| crystal | system | functional | average transverse effective charge Z*_T of Ba [e] | average transverse effective charge Z*_T of Zr [e] | average transverse effective charge Z*_T of Mo [e] | average transverse effective charge Z*_T of O [e] |
|---|---|---|---|---|---|---|
| monoclinic ZrO2 (P21/c) alloyed with Ba and Mo at 3.12% and 3.12% of the metal sites, respectively | stress-free, Zr30BaMoO64 SQS supercell, one configuration | r2SCAN+rVV10 | 2.91 | 5.34 | 6.49 | -2.65 |